Computed values

rev-vdW-DF2 predicts that ZrPt3Se6Te2 (P3m1) has a density of electronic states g(E) within roughly 0.4 eV on either side of the Fermi level of 0.331 states/eV per atom.
GGA-PBEsol predicts that TiRuSi (Pnma) (-1.5% biaxial strain in the (001) plane) has a density of electronic states g(E) within roughly 0.4 eV on either side of the Fermi level of 0.578 states/eV per atom, an elastic strain energy of 4.335 meV/atom and an average of the two in-plane principal stresses (tension taken as positive) of -3.459 GPa.
v2-sregTM predicts that ZrNbMo2N4 (P-3m1) (remark: doubtful: the average over energy may be far from the value at the Fermi level itself, and can even change the other way) has a density of electronic states g(E) within roughly 0.4 eV on either side of the Fermi level of 0.502 states/eV per atom.
WC gives tetragonal Pt2Ta5V (P-4m2, no. 115) (without spin polarization) a density of electronic states g(E) within roughly 0.4 eV on either side of the Fermi level of 1.054 states/eV per atom.
GGA-PBEsol gives ZrNbFe2P2 (Pmn21) (+1.5% shear strain between [001] and [010]) (remark: doubtful: the average over energy may be far from the value at the Fermi level itself, and can even change the other way) a density of electronic states g(E) within roughly 0.4 eV on either side of the Fermi level of 0.647 states/eV per atom.
GGA-PBEsol gives orthorhombic Al7Pt5Ti2 (Cmmm, no. 65) (with the lattice vectors of Pt5Cu2Al7) a density of electronic states g(E) within roughly 0.4 eV on either side of the Fermi level of 0.565 states/eV per atom.
r2SCAN+rVV10 gives TaSn2PtS8 (P2/m) (+1% biaxial strain in the (001) plane, other dimensions held) (remark: doubtful: the average over energy may be far from the value at the Fermi level itself, and can even change the other way) a density of electronic states g(E) within roughly 0.4 eV on either side of the Fermi level of 0.229 states/eV per atom.
LDA gives tetragonal Ga2InRu8Ti2Zn3 (I4/mmm, no. 139) a density of electronic states g(E) within roughly 0.4 eV on either side of the Fermi level of 1.018 states/eV per atom.
HSE predicts that Fe2Al3Ga (Fd-3m) (on the lattice of Fe2Al3Si) has a density of electronic states g(E) within roughly 0.4 eV on either side of the Fermi level of 0.320 states/eV per atom.
GGA-PBEsol gives La2ScNi9 (R-3m) (on the lattice of La2YNi9) a density of electronic states g(E) within roughly 0.4 eV on either side of the Fermi level of 1.002 states/eV per atom.
GGA-PBEsol gives trigonal Al2O9Sr3Ti (P-3m1, no. 164) (+3% uniaxial strain parallel to [0001]) a density of electronic states g(E) within roughly 0.4 eV on either side of the Fermi level of 0.560 states/eV per atom, an elastic strain energy of 7.381 meV/atom and a σ_uniaxial (tensile > 0) of 7.187 GPa.
r²SCAN predicts that monoclinic Hf4In5Pt2 (P2/m, no. 10) (-1.5% equibiaxial strain in (001)) has a density of electronic states g(E) within roughly 0.4 eV on either side of the Fermi level of 0.476 states/eV per atom, an elastic strain energy of 5.086 meV/atom and an average of the two in-plane principal stresses (tension taken as positive) of -2.168 GPa.